Simulation summary

Formula & Symmetry & System & Theory & Remark & Result & experiment \\
\hline
HgZnSSe & P3m1 & (11-20) surface, 4.1 Å film & HSE06@PBE & - & calculated band gap 3.03 eV & - \\
ordered Ba$_{0.5}$Sr$_{0.5}$Cu$_2$O$_2$ & I$\bar{4}$m2 & - & SevenNet-l3i5 (machine-learned potential) & - & transverse speed of sound in a polycrystal 2.035 km/s; elastic Debye temperature 269.7 K & - \\
ordered Hf$_{0.5}$Ti$_{0.5}$GeTe$_4$ & Cm & 2D slab, 1L & optB88-vdW & - & ionization energy 4.88 eV & - \\
ordered In$_{0.6}$Ga$_{0.4}$N & Cm & - & PET-OMAD-S (machine-learned potential) & - & energy of formation -0.21 eV/atom & - \\
ZrSiC$_2$ & R3m & O$_\text{i}^{×}$, 64-atom cell, μ$_i$ = μ$_i$(pure element) & r2SCAN+D3(BJ) & - & defect formation energy -2.76 eV & - \\
omega-phase Ti(0001) & - & slab thickness = 14.9 Å & GGA-PBEsol & - & work function 3.39 eV & Ti (hcp, P63/mmc): work function = 4.45 eV ((0001) face) \\
Mg$_3$P$_2$(11$\bar{2}$0) & P$\bar{3}$m1 & slab thickness = 6.2 Å & GGA-PBEsol & - & mean distance to the nearest neighbour 2.551 Å; distance between the film's outermost nuclei 4.380 Å; shortest distance between two atoms 2.504 Å & - \\
TaNbCN & P3m1 & neutral Nb vacancy, 36-atom cell, from the pure elements & GGA-PBE & doubtful: it includes the strain energy of another functional's geometry & defect formation energy 3.89 eV & - \\